Computed values

## amorphous InGaZnO_x (In/Ga/Zn molar ratio 3/2/1), In atom (with a share of the trapped electrons; neighbours O at 2.07, 2.17, 2.20 and 2.27 Å; nearest metal In at 2.79 Å; 2.82 Å from the defect) at interstitial H (charge -1; as a hydroxyl; nearest metals Ga at 2.4 Å, In at 2.8 Å, In at 3.0 Å, In at 3.2 Å and Ga at 3.2 Å)
LAK ΔSCF on r2SCAN geometries results
remark: not checked against measurements; a learned potential made the glass; it may ionize in a larger cell; metals trap two of the electrons, and in HSE06 such forms are almost never as stable as charge +1; includes a lasting rearrangement of the glass; without the cell's charged background, about 0.2 eV higher per unit of positive charge
ΔEB(In 3d) with respect to the pristine-film In average: -0.55 eV

## amorphous In-Ga-Zn oxide (In:Ga:Zn = 1:1:2), In atom (with a share of the trapped electrons; neighbours O at 2.17, 2.20 and 2.36 Å; nearest metal Zn at 2.91 Å; 2.06 Å from the defect) at an O vacancy holding one H (charge -1; as H on metal; the missing O was bonded to 2 In and 2 Zn; nearest metals Zn at 1.7 Å, Zn at 2.0 Å, In at 2.1 Å, In at 2.1 Å and In at 3.1 Å)
LAK ΔSCF on r2SCAN geometries results
remark: not checked against measurements; a learned potential made the glass; it may ionize in a larger cell; metals trap two of the electrons, and in HSE06 such forms are almost never as stable as charge +1; without the cell's charged background, about 0.2 eV higher per unit of positive charge
ΔEB(In 3d) with respect to the pristine-film In average: -0.54 eV

## InGaZnO4 (amorphous, quench rate = 3 K/ps), In atom (with a share of the trapped electrons; neighbours O at 2.17, 2.19, 2.23, 2.38 and 2.50 Å; nearest metal In at 2.86 Å; 1.93 Å from the defect) at an O vacancy holding one H (charge -1; as H on metal; the missing O was bonded to 2 In and 1 Zn; nearest metals In at 1.8 Å, In at 1.9 Å, Zn at 2.2 Å, Ga at 3.3 Å and Zn at 3.5 Å)
HSE06 ΔSCF on r2SCAN geometries results
remark: not checked against measurements; a learned potential made the glass; it may ionize in a larger cell; metals trap two of the electrons, and in HSE06 such forms are almost never as stable as charge +1; without the cell's charged background, about 0.2 eV higher per unit of positive charge
ΔEB(In 3d) with respect to the pristine-film In average: -0.62 eV

## amorphous InGaZnO_x (In/Ga/Zn molar ratio 2/1/3), In atom (with a share of the trapped electrons; neighbours O at 2.17, 2.24, 2.27, 2.28 and 2.42 Å; nearest metal Zn at 2.87 Å; 4.22 Å from the defect) at interstitial H (charge -1; as a hydroxyl; nearest metals Zn at 2.3 Å, Zn at 2.4 Å, Ga at 2.7 Å, Zn at 2.9 Å and Ga at 3.0 Å)
LAK ΔSCF on r2SCAN geometries results
remark: not checked against measurements; a learned potential made the glass; it may ionize in a larger cell; metals trap two of the electrons, and in HSE06 such forms are almost never as stable as charge +1; without the cell's charged background, about 0.2 eV higher per unit of positive charge
ΔEB(In 3d) with respect to the pristine-film In average: -0.71 eV

## amorphous InGaZnO_x (In/Ga/Zn molar ratio 10/1/1), In atom (with a share of the trapped electrons; neighbours O at 2.15, 2.16 and 2.24 Å; nearest metal In at 2.85 Å; 2.09 Å from the defect) at an O vacancy holding one H (charge -1; as H on metal; the missing O was bonded to 3 In and 1 Zn; nearest metals In at 2.1 Å, In at 2.1 Å, Zn at 2.2 Å, In at 2.6 Å and Zn at 3.7 Å)
LAK ΔSCF on r2SCAN geometries results
remark: not checked against measurements; a learned potential made the glass; it may ionize in a larger cell; metals trap two of the electrons, and in HSE06 such forms are almost never as stable as charge +1; without the cell's charged background, about 0.2 eV higher per unit of positive charge
ΔEB(In 3d) with respect to the pristine-film In average: -0.15 eV

## amorphous In-Ga oxide (In:Ga = 2:1), In atom (neighbours O at 2.13, 2.13, 2.16, 2.19, 2.25 and 2.29 Å; nearest metal Ga at 3.08 Å), defect-free, quenched sample 6
r2SCAN ΔSCF results
remark: not checked against measurements; a learned potential made the glass
ΔEB(In 3d) with respect to the pristine-film In average: -0.28 eV

## non-crystalline In-Ga oxide of metal composition In:Ga = 3:1, In atom (with a share of the trapped electrons; neighbours O at 2.15, 2.23 and 2.44 Å; H at 1.99 Å; nearest metal In at 2.95 Å; 1.55 Å from the defect) at an O vacancy with one H 2.6 Å away (charge -1; as H on metal; the missing O was bonded to 3 In; the metals nearest to the vacant site are In at 1.6 Å, In at 2.2 Å, In at 2.5 Å, In at 2.8 Å and Ga at 3.0 Å)
r2SCAN ΔSCF results
remark: not checked against measurements; a learned potential made the glass; it may ionize in a larger cell; metals trap two of the electrons, and in HSE06 such forms are almost never as stable as charge +1; without the cell's charged background, about 0.2 eV higher per unit of positive charge
ΔEB(In 3d) with respect to the pristine-film In average: -0.15 eV

## amorphous InGaZnO_x (In/Ga/Zn molar ratio 3/1/2), In atom (neighbours O at 2.05, 2.16, 2.23 and 2.23 Å; H at 1.87 Å; nearest metal Zn at 3.13 Å; 1.87 Å from the defect) at an O vacancy with one H 3.6 Å away (charge -1; as H on metal; the missing O was bonded to 3 In and 1 Ga; the metals nearest to the vacant site are Zn at 1.5 Å, Ga at 1.6 Å, In at 2.5 Å, Zn at 2.8 Å and Zn at 3.5 Å)
LAK ΔSCF on r2SCAN geometries results
remark: not checked against measurements; a learned potential made the glass; it may ionize in a larger cell; metals trap two of the electrons, and in HSE06 such forms are almost never as stable as charge +1; without the cell's charged background, about 0.2 eV higher per unit of positive charge
ΔEB(In 3d) with respect to the pristine-film In average: -0.07 eV

## zinc-blende InP (space group F-43m), C on P's site next to P on In's site, charge +1, atom: In with 1 C at 2.36 Å and 3 P at 2.57 to 2.63 Å, 2.4 Å from the defect
r2SCAN ΔSCF results
remark: such values missed their lab check, which had only other elements; one k-point can split like atoms by about 0.3 eV
In 3d core-electron binding energy shift (ΔCEBE) relative to the pristine lattice: 0.30 eV
In 3d initial-state CLS vs. defect-free bulk: 0.29 eV
final-state term of the In 3d CLS (referenced to the defect-free bulk): 0.01 eV

## non-crystalline In-Zn oxide of metal composition In:Zn = 2:1, In atom (neighbours O at 2.02, 2.08, 2.16 and 2.18 Å; H at 1.85 Å; nearest metal In at 3.17 Å; 1.85 Å from the defect) at an O vacancy with one H 3.1 Å away (charge -1; as H on metal; the missing O was bonded to 3 In; the metals nearest to the vacant site are In at 1.5 Å, In at 2.1 Å, In at 2.4 Å, Zn at 2.4 Å and In at 3.6 Å)
HSE06 ΔSCF on r2SCAN geometries results
remark: not checked against measurements; a learned potential made the glass; it may ionize in a larger cell; metals trap two of the electrons, and in HSE06 such forms are almost never as stable as charge +1; includes a lasting rearrangement of the glass; without the cell's charged background, about 0.2 eV higher per unit of positive charge
ΔEB(In 3d) with respect to the pristine-film In average: -0.13 eV

## non-crystalline In-Zn oxide of metal composition In:Zn = 1:2, In atom (neighbours O at 2.10, 2.10, 2.12, 2.23 and 2.24 Å; nearest metal Zn at 2.98 Å; 2.97 Å from the defect) at an O vacancy (charge +2; the missing O was bonded to 2 In and 2 Zn; nearest metals Zn at 2.2 Å, Zn at 2.7 Å, In at 2.8 Å, In at 3.0 Å and Zn at 3.1 Å)
LAK ΔSCF on r2SCAN geometries results
remark: not checked against measurements; a learned potential made the glass; without the cell's charged background, about 0.2 eV higher per unit of positive charge
ΔEB(In 3d) with respect to the pristine-film In average: 0.14 eV

## amorphous InGaZnO_x (In/Ga/Zn molar ratio 2/1/2), In atom (with a share of the trapped electrons; neighbours O at 2.19, 2.22, 2.40 and 2.44 Å; nearest metal Zn at 2.94 Å; 1.94 Å from the defect) at an O vacancy with one H 2.2 Å away (charge -1; as H on metal; the missing O was bonded to 1 In and 3 Zn; the metals nearest to the vacant site are Zn at 1.5 Å, In at 1.9 Å, Zn at 2.4 Å, Zn at 2.5 Å and Zn at 3.7 Å)
LAK ΔSCF on r2SCAN geometries results
remark: not checked against measurements; a learned potential made the glass; metals trap two of the electrons, and in HSE06 such forms are almost never as stable as charge +1; without the cell's charged background, about 0.2 eV higher per unit of positive charge
ΔEB(In 3d) with respect to the pristine-film In average: -0.14 eV